Compound  Case  Functional  Remark  Result
HCHO(ad) → HCO(ad) + H(ad) on Cp/Rh(111) (Cp precoverage 1.9 × 10¹⁴ cm⁻²)  1.57 nm² cell  r²SCAN+rVV10//rev-vdW-DF2  the same calculation in rev-vdW-DF2 missed its lab check on clean surfaces' barriers; the slab's lower magnetic state isn't used  barrier height from the adsorbed reactant to the transition state 0.06 eV; reverse activation energy relative to the separately adsorbed products 0.66 eV
reaction Ir(EtCp)(CO)2* → Ir(cyclo[C(CHCH3)CHCHCHCH])(CO)2* + H* on Ir(111)  -  r²SCAN+rVV10//rev-vdW-DF2  the same calculation in rev-vdW-DF2 missed its lab check; an adsorbate's ring lies on the surface, and has nearly left its metal  barrier height from the adsorbed reactant to the transition state 0.61 eV
HCOOH(ad) → COOH(ad) + H(ad) on Cp/Ru(0001) (Cp precoverage 1.3 × 10¹⁴ cm⁻²)  1.59 nm² cell  optB88-vdW//rev-vdW-DF2  the same calculation in rev-vdW-DF2 missed its lab check on clean surfaces' barriers  barrier height from the adsorbed reactant to the transition state 0.37 eV; reverse activation energy relative to the separately adsorbed products 1.13 eV
dissociation of adsorbed HCHO into adsorbed HCO and H on PF₃-precovered Mo(110) (3.6 PF₃ per nm²)  1.12 nm² cell  r²SCAN+rVV10//rev-vdW-DF2  the same calculation in rev-vdW-DF2 missed its lab check on clean surfaces' barriers  barrier height from the adsorbed reactant to the transition state 0.51 eV; reverse activation energy relative to the separately adsorbed products 0.90 eV; coverage-induced shift of the transition-state energy from its clean-surface value, both relative to the gas phase 0.03 eV